Calculated properties

We ran r2SCAN meta-GGA on substitutional F at the O site in a-InGaZnO with In:Ga:Zn = 4:1:1 (n-type limit (E_F at the CBM), ½F2 and ½O2 reservoirs, O site with pre-defect bonds to In of 2.12, 2.15, 2.17 and 2.20 Å) (remark: a learned potential made the glass; not checked against measurements; one site in one model) and found that its ΔE_f (charge +1) is -1.34 eV.

When a free-standing wire, 1.04 nm across and running along [100], of CoSi2 (Fm-3m) (modeled as a periodic Co12Si24 cell of 36 atoms) is calculated with RPBE on rescaled r2SCAN geometries, the Fermi-level DOS per atom is 0.446 states/(eV atom).

We ran r2SCAN on r2SCAN+rVV10 geometries on one He atom in CH2-bridged OSG (SiCOH) with CH2 at 25% of the bridging sites (modeled as Si32C16O48H32) (at the minimum-energy site of one simulation cell, centre 2.35 Å from the closest atom of the guest-free glass, closest contact He···H = 2.42 Å) (remark: not checked against measurements; the glass is a bond-switching model) and found that its solution energy (relative to the free gas, negative if bound) is 0.02 eV.

We ran r2SCAN+rVV10 on the reaction O-H* + SiMe2Cl2 → O-SiMe2Cl* + HCl (SiMe2Cl2 = dichlorodimethylsilane) on a-Al2O3 with a surface OH coverage of 7.2 per nm² (slab cell with a surface area of 1.11 nm²) (remark: one patch of a glass that a learned potential made; the slab has a lower form) and found that its transition-state Bader charge of the reacting O atom is -1.49 e, its transition-state Bader charge of the reacting H atom is 0.62 e, its transition-state Bader charge of the reacting Si atom is 2.96 e and its transition-state Bader charge of the reacting Cl atom is -0.75 e.

We ran r2SCAN+rVV10 on a Zr_As center in α-As2Te3 (C2/m) (4i Wyckoff site, 6 Te neighbours, mean distance 2.87 Å) and found that its Bader charge on Zr for defect charge state q = +1 is 1.75 e and its Bader charge on Zr for defect charge state q = -1 is 1.68 e.

We ran r2SCAN meta-GGA on an O atom (bonded to 1 In, 1 Ga and 1 Zn; 3.12 Å from the defect) at an O vacancy holding one H (charge +1; as H on metal; the missing O was bonded to 1 In and 3 Zn; nearest metals Zn at 1.9 Å, Zn at 1.9 Å, Zn at 1.9 Å, In at 2.4 Å and Zn at 3.4 Å) in amorphous In-Ga-Zn oxide (In:Ga:Zn = 1:1:4) (remark: such values missed their lab check; a learned potential made the glass) and found that its C_Q(¹⁷O) is 5.18 MHz and its EFG tensor asymmetry is 0.38.

We ran LAK on r2SCAN geometries on an In atom (bonded to 6 O at 2.03 to 2.33 Å) in amorphous oxide with a metal composition of In:Ga:Zn = 4:2:3 (melt-quench model no. 4, without defects) (remark: such values missed their lab check, which had only other elements; a learned potential made the glass) and found that its QCC C_Q for In-115 is 271 MHz.

We ran r2SCAN + Boltzmann transport on SrAg5 (P6/mmm) (remark: this method missed its lab check) and found that its ρ_ph along the a axis at 673 K is 23.7 μΩ cm, its electron-phonon resistivity at 673 K along [001] is 10.6 μΩ cm and its direction-averaged phonon-limited resistivity at 673 K is 16.8 μΩ cm.